Simulation summary

With RPBE//r2SCAN+rVV10, we obtain for the etch step (*O)2HfF2 + HF(g) + H2O(g) → (*O)HfF3 + *OH + H2O(g) (HF breaking the Hf-O back bond, with H2O as the proton's relay; once the site has reacted with 1 HF; Hf in place of the reacting Si atom; the site also has a dative bond to *OH) on α-cristobalite SiO2(101) surface with 4.9 single silanols/nm² (1.63 nm² cell) (remark: not checked against measurements; other bonds change too) a ΔE_rxn (separated reactants → separated products, best site found) of -0.47 eV. With HSE06 on r2SCAN geometries, we obtain for an O atom (bonded to 3 Ga at 1.86 to 1.94 Å) in Ga2O3 (amorphous) (defect-free, quenched sample 1) (remark: such values missed their lab check; a learned potential made the glass) a ¹⁷O NMR quadrupolar coupling parameter C_Q of 6.30 MHz. Calculations on a hydroxyl's O at interstitial H (charge +1) in InGaZnO4 quenched into the amorphous state at 3 K ps⁻¹ with r2SCAN with half a core hole (remark: such values missed their lab check; a learned potential made the glass; most sites include a lasting rearrangement of the glass) yield a spectral centre of mass of the O K-edge absorption (528 to 548 eV, 1 eV smearing, calibrated using the measured peak of ZnO, maximum among 15 sites) of 540.40 eV, a 1-sigma spread of the intensity-weighted mean energy of the O K-edge absorption over 15 sites of 0.25 eV, a ΔE_onset at the O K absorption edge (same atom, with defect minus without), mean over 15 sites of 1.88 eV, an edge-onset shift ΔE in the O K-edge absorption spectrum versus the same atom in the defect-free host, lowest of 15 sites of 1.46 eV, a shift in the O K-edge onset energy relative to the same atom in the defect-free structure, highest value among 15 sites of 2.48 eV and a SD (1σ) of the shift in O K-edge XANES onset energy over 15 sites of 0.36 eV. Calculations on defect complex of an oxygen vacancy and an added nitrogen atom near the a-HfO2/a-In3GaZn2O8 heterointerface (0.5 Å into the amorphous In3GaZn2O8 from interface 2) with r2SCAN meta-GGA (remark: one site in one model; one charge is only metastable; the glass itself may hold the carrier; includes a wider rearrangement of the stack; the same calculation in HSE06 missed its lab check) yield an E(+1/-1) − EV, with EV of amorphous In3GaZn2O8 of 1.25 eV and an E(0/-1) − EV, with EV of amorphous In3GaZn2O8 of 1.25 eV. Calculations on gaseous Ge(SiMe3)Cl3 (name: trichloro(trimethylsilyl)germane) with binary-encounter-Bethe (BEB) theory on Hartree-Fock orbitals with an ωB97M-V threshold (remark: not checked against measurements) yield a total ionization cross section at an incident electron energy of 10 eV of 0.0163 Å², a total ionization cross section at an incident electron energy of 12 eV of 0.353 Å², a total ionization cross section at an incident electron energy of 15 eV of 2.42 Å², a total ionization cross section at an incident electron energy of 20 eV of 8.02 Å², a total ionization cross section at an incident electron energy of 30 eV of 15.9 Å² and a total ionization cross section at an incident electron energy of 50 eV of 22.2 Å². Calculations on the reaction Zn(CH3)2(g) → ZnCH3* + CH3* (dissociative adsorption; ZnCH3 goes to the As atom and CH3 to the Ga atom) at two top atoms that surface each other across a trough (bare Ga and bare As) on clean GaAs(110) (1.35 nm² cell) with transition-state theory on rev-vdW-DF2//r2SCAN+rVV10 (remark: r2SCAN+rVV10 missed its lab check on barriers) yield a decadic logarithm of the rate per available site in 1/s, from the gas phase over the barrier, at 1 Torr and 400 °C of 4.0, a decadic logarithm of the rate per available site in 1/s, from the gas phase over the barrier, at 1 Torr and 550 °C of 3.7, a decadic logarithm of the rate per available site in 1/s, from the gas phase over the barrier, at 1 Torr and 700 °C of 3.5, a log10 k_ads→TS (k in s⁻¹) at 400 °C of 11.9, a log10 k_ads→TS (k in s⁻¹) at 550 °C of 12.0 and a log10 k_ads→TS (k in s⁻¹) at 700 °C of 12.1. Calculations on the reaction O-H* + Ru(tmm)(CO)3 → O-Ru(CO)3(tmm·H)* (Ru(tmm)(CO)3 = tricarbonyl(trimethylenemethane)ruthenium) at a full inhibitor layer of acetylacetone (enol) (bound by Hacac + OH* → C5H7O2* + H2O; 3.3 per nm²) on amorphous HfO2 surface bearing 6.7 OH groups per nm² (1.19 nm² cell, gas at 10 Pa) with transition-state theory on HSE06-D3(BJ)//r2SCAN+rVV10 (remark: not checked against measurements; a higher saddle may lie on the way; a surface atom is drawn up, over an unknown barrier; an unconfirmed saddle; one patch of a glass that a learned potential made; the product can fall back, so it assumes a further step that takes 1 s; with estimated vibrations) yield a log10 of the net turnover frequency in s⁻¹ at 150 °C, neglecting competing reactions of -39.6, a log10 of the net turnover frequency in s⁻¹ at 250 °C, neglecting competing reactions of -34.8 and a log10 of the net turnover frequency in s⁻¹ at 350 °C, neglecting competing reactions of -31.5. With r2SCAN meta-GGA, we obtain for Mo at the Σ5 (310)[001] symmetric tilt grain boundary in fcc Cu (one solute atom per 0.81 nm²) (remark: not checked against measurements) an E(solute at its as-cleaved free-surface site) − E(solute on a substitutional site in bulk Cu) of 0.33 eV. With DD-PBE0 on HSE06 geometries, we obtain for the V_N–H_i center in beta-silicon nitride in P63/m (charge -1, spin 1/2, on the N site with 3 Si at a mean 1.74 Å, about C1 symmetry, nucleus: Si with 3 N at 1.79 to 1.82 Å, 2.79 Å from the atom with the most spin) (remark: this charge is never the stable one; the isotropic part lacks core polarization) an isotropic part of the ²⁹Si hyperfine tensor of 46.7 MHz and an anisotropic HF interaction constant b for ²⁹Si (defined by A∥ = a + 2b) of -11.6 MHz. With ωB97M-V with measured sublimation enthalpies and rev-vdW-DF2's formation energy of the solid, we obtain for TiSi2(s) formation via Ti(C6H6)2(g) + 2 SiH3N(CH3)2(g) → TiSi2(s) + 2 C6H6(g) + 2 CH3NCH2(g) + 4 H2(g) (remark: this method missed its lab check) a 298 K reaction enthalpy of 0.04 eV. With ωB97M-V//PBE0-D3(BJ), we obtain for the gas-phase reaction Ti(iBu)Cl3 → TiCl3 + iBu (remark: unsure, as CCSD(T) disagrees) a ΔH_diss(298 K) of the bond of 197.8 kJ/mol, a ΔG (298 K, 1 bar) of 141 kJ/mol, a ΔG (500 K, 1 bar) of 101 kJ/mol and a ΔG (700 K, 1 bar) of 61 kJ/mol. Calculations on the etch step (*Si)(*SiH)2SiH + HF(g) + H2O(g) → (*Si)(*SiH)2SiF + H2(g) + H2O(g) (HF replacing H, with H2O as the proton's relay) on Si(110) surface with each topmost Si atom bonded to one H atom (1.25 nm² cell) with r2SCAN+rVV10 yield a length of the newly formed Si–F bond in the product of 1.62 angstrom. Calculations on the reaction Ru(PhEt)* → Ru(cyclo[C(CHCH3)CHCHCHCHCH])* + H* on Ru(0001) (PhEt: ethylbenzene) with harmonic transition-state theory on rev-vdW-DF2 (remark: this method missed its lab check on barriers) yield a log10 k_fwd (s⁻¹) at 200 °C of 6.0, a log10 k_fwd (s⁻¹) at 300 °C of 7.2, a log10 k_fwd (s⁻¹) at 400 °C of 8.0 and a base-10 logarithm of the per-site reverse rate constant in s⁻¹ at 300 °C and unit coverages of 1.4. With transition-state theory on r2SCAN+rVV10, we obtain for Mo(C6H6)2 adsorbed on a full inhibitor layer of acetylacetone (enol) (bound by Hacac → C5H7O2* + ½ H2; 3.3 per nm²), less one molecule per cell, on bare Mo(110) (1.54 nm² cell, gas at 10 Pa) (remark: not checked against measurements; a structure isn't fully relaxed; with estimated vibrations) a log10 θ_mol,eq (fractional, non-reactive) at 250 °C of -5.5. With B2GP-PLYP-D3(BJ)//ωB97X-D3(BJ), we obtain for the gas-phase dissociative electron attachment e⁻ + Mo(EtCp)(CO)2(NO) → Mo(EtCp)(CO)2 + NO⁻ (remark: not checked against measurements) a thermodynamic threshold energy at 0 K of 3.95 eV. Calculations on a Ga atom (bonded to 4 O; 1.72 Å from the defect) at an O vacancy (charge +2; the missing O was bonded to 1 In and 2 Ga; nearest metals Ga at 1.7 Å, Ga at 2.1 Å, In at 2.8 Å, Zn at 3.0 Å and Ga at 3.4 Å) in amorphous mixed oxide of indium, gallium and zinc in the atomic proportions 1:4:1 with r2SCAN meta-GGA (remark: not checked against measurements; a learned potential made the glass; without the cell's charged background, about 0.2 eV higher per unit of positive charge; with the core hole its sign may differ) yield an initial-state gallium 1s core-electron binding energy minus its mean value in the film without defects of 0.16 eV and a Ga 1s binding energy shift without final-state effects, relative to the same atom in the absence of the defect of -0.04 eV.